{"formula": "Ta3W3N4", "sg": "P4mm, tetragonal", "case": "under uniaxial strain of +0.75% in the [001] direction", "xc": "r²SCAN", "volume [Å³/atom]": 12}
{"formula": "InGa3N2As2", "sg": "Pm, monoclinic", "case": "under uniaxial strain of -0.5% in the [010] direction", "xc": "MACE-MPA-0 (machine-learned potential)", "energy relative to the unstrained cell [meV/atom]": 0.111, "uniaxial stress, positive in tension [GPa]": -0.379}
{"formula": "AuBe5-type LuCu5", "xc": "rSCAN", "density of states within about 0.2 eV of the Fermi level [states/eV per atom]": 0.529}
{"formula": "CsSnI2Br", "sg": "P4/mmm, tetragonal", "case": "(001) in-plane biaxial strain of +1.6%", "xc": "LDA", "volume [Å³/atom]": 43}
{"formula": "Li2TaVO6", "sg": "R-3, rhombohedral", "xc": "PBE", "density [g/cm³]": 5.605, "mean distance to the nearest neighbour [Å]": 1.921, "lattice constant a [Å]": 5.079, "lattice constant c [Å]": 13.60, "mean distance from the V site to its 6 nearest neighbours [Å]": 1.888}
{"formula": "Mg2ZnCl6", "sg": "C2/m", "case": "-1% biaxial strain in the (001) plane", "xc": "PBE+D3(BJ)", "static dielectric constant": 6}
{"formula": "Fe2Ni", "sg": "C2/m, monoclinic", "case": "(001) in-plane biaxial strain of -0.5%", "xc": "PBEsol", "net magnetic moment [μB/atom]": 1.8}
{"formula": "ScGa2AlO6", "sg": "R3, rhombohedral", "case": "constrained to the ScIn2AlO6 lattice", "xc": "HSE06", "theoretical smallest direct gap [eV]": 4.479}
{"formula": "In3GaAs2Sb2", "sg": "Cm, monoclinic", "case": "(010) in-plane biaxial strain of +2.4%", "xc": "WC", "volume [Å³/atom]": 31}
{"formula": "CdZn2SSe2", "sg": "P3m1, trigonal", "case": "under an applied pressure of 1 GPa", "xc": "PBEsol", "lowest optical phonon at the zone centre (negative if imaginary) [cm⁻¹]": 40.05}
{"formula": "PbCd4Se5", "sg": "Imm2, orthorhombic", "xc": "WC", "mean electron effective mass [m_e]": 0.68}
{"formula": "PtCoNiSi6", "sg": "I4mm", "xc": "PET-OMat-S (machine-learned potential)", "lowest optical phonon at the zone centre (negative if imaginary) [cm⁻¹]": 89.19}